Computed values

| Crystal | Symmetry | System | Method | Remark | Result |
|---|---|---|---|---|---|
| rhombohedral PtAuAg2 | R-3m, No. 166 | under uniaxial strain of -2.4% in the [0001] direction | DFT (PBEsol) | doubtful | strain energy 5.459 meV/atom |
| tetragonal Al3B2Sb5 | I-4m2, No. 119 | -4.5% isotropic strain within the (001) plane | DFT (PBEsol) | doubtful: two programs disagree under PBEsol | strain energy 37.86 meV/atom |
| tetragonal Fe5CoNi2 | I4/mmm, No. 139 | -1% isotropic strain within the (001) plane | DFT (PBEsol) | doubtful | strain energy 2.179 meV/atom |
| monoclinic C12H8AuN5O3 | C2, No. 5 | +1.5% isotropic strain within the (001) plane | rVV10 | - | strain energy 0.559 meV/atom; average in-plane stress (σ_xx + σ_yy)/2 (tensile > 0) 0.507 GPa |
| orthorhombic MgCd2Hg2Te5 | Imm2, No. 44 | +4.5% isotropic strain within the (001) plane | PET-OMat-S (machine-learned potential) | - | strain energy 14.96 meV/atom; average in-plane stress (σ_xx + σ_yy)/2 (tensile > 0) 1.374 GPa |
| Sr4Te3 | R-3m | -2.4% uniaxial strain along [1-100] | DFT (PBEsol) | - | strain energy 2.522 meV/atom; uniaxial tensile stress (negative in compression) -0.837 GPa |
| orthorhombic WAs | Pnma, No. 62 | +2% isotropic strain within the (001) plane | CHGNet 0.3.0 (machine-learned potential) | - | strain energy 5.066 meV/atom; average in-plane stress (σ_xx + σ_yy)/2 (tensile > 0) 2.404 GPa |
| Ni4AgPdSn8 | C2/m | -3% biaxial strain in the (001) plane | r²SCAN+rVV10 | doubtful | strain energy 20.25 meV/atom |
| tetragonal VPd7 | I4/mmm, No. 139 | +3% (110) biaxial strain, out-of-plane dimension fixed | GFN1-xTB (tight binding) | - | strain energy 26.37 meV/atom; average in-plane stress (σ_xx + σ_yy)/2 (tensile > 0) 8.111 GPa |
| monoclinic BaCuBiS3 | P21/m, No. 11 | under uniaxial strain of +1.5% in the [010] direction | r2SCAN meta-GGA | - | strain energy 1.381 meV/atom; uniaxial tensile stress (negative in compression) 1.218 GPa |
| orthorhombic W2Si3Ge | Amm2, No. 38 | under uniaxial strain of -2.4% in the [100] direction | PET-OMAD-S (machine-learned potential) | - | strain energy 10.65 meV/atom; uniaxial tensile stress (negative in compression) -10.55 GPa |
| orthorhombic Zr2N2Te | Immm, No. 71 | +1% isotropic strain within the (001) plane | PET-OMat-S (machine-learned potential) | - | strain energy 2.885 meV/atom; average in-plane stress (σ_xx + σ_yy)/2 (tensile > 0) 2.308 GPa |
| rhombohedral strontium orthovanadate (Sr3V2O8) | R-3m, No. 166 | under uniaxial strain of -1.5% in the [1-100] direction | DFT (PBEsol) | - | strain energy 0.950 meV/atom; uniaxial tensile stress (negative in compression) -1.395 GPa |
| monoclinic TaMo2W3Al2 | C2, No. 5 | -1.5% (001) biaxial strain, out-of-plane dimension fixed | EAM (force field) | - | strain energy 14.06 meV/atom; average in-plane stress (σ_xx + σ_yy)/2 (tensile > 0) -9.131 GPa |
| TaFeGa5 | P4/mmm | -1.5% biaxial strain in the (001) plane | r2SCAN meta-GGA | - | strain energy 4.055 meV/atom; average in-plane stress (σ_xx + σ_yy)/2 (tensile > 0) -3.042 GPa |
| orthorhombic NiRu3Co2 | Amm2, No. 38 | +4.5% (100) biaxial strain, out-of-plane dimension fixed | PET-OMat-S (machine-learned potential) | - | strain energy 72.84 meV/atom; average in-plane stress (σ_xx + σ_yy)/2 (tensile > 0) 19.11 GPa |